DFT results

| compound | space group | system | method | magnetic moment [Bohr magnetons per atom] | experiment |
|---|---|---|---|---|---|
| tetragonal HfMnCu2S4 | I-42m | -1% equibiaxial strain in (010) | vdW-DF-C09 | 0.0 | - |
| monoclinic Au4V | C2/m | -1.6% equibiaxial strain in (001) | r2SCAN meta-GGA | 0.0 | unstrained Au4V (Ni4Mo type, I4/m): saturation moment per atom = 0.184 μB |
| tetragonal Ni2Pt2Co3Mn | P-4m2 | - | HSE06 hybrid DFT | 1.5 | - |
| monoclinic Hf2VSSe5 | Cm | - | optB88-vdW | 0.1 | - |